[r2SCAN] ScGe3N5 [P63/m, #176]: average volume per atom = 13.3 Å3/atom
[r2SCAN] TcW4 [I4/mmm, #139]: average volume per atom = 15.6 Å3/atom
[r²SCAN+rVV10] Mn2GeSe5 [P3m1, #156]: average volume per atom = 21.4 Å3/atom
[r2SCAN] Mo2ZnO7 [P-1, #2]: average volume per atom = 12.8 Å3/atom